Simulation summary

| Compound | Space group | Case | Method | Volume [Å³ per atom] |
|---|---|---|---|---|
| In2 Lu1 Mn1 Ni4 | R3̄m | +0.8% biaxial strain in the (0001) plane | DFT (PBE) | 15 |
| ordered GaAs₀.₅Sb₀.₅ | R3m | +1.5% uniaxial strain along [0001] | CHGNet 0.3.0 (machine-learned potential) | 27 |